DFT results

At the LDA level, BaO6PtTe in P312, No. 149 (remark: doubtful: it includes the strain energy of another functional's geometry) shows a formation energy of -1.78 eV/atom.